First-principles data

Q: What does r²SCAN give for grain-boundary Nb in bcc Mo, S3 (111)[1-10] symmetric tilt boundary (most compressed Mo substitutional site, solute coverage 1/0.69 nm⁻²) (remark: this method missed its lab check)?
A: The dopant or impurity segregation energy, bulk Mo substitutional site as zero (negative if trapped) is 0.50 eV.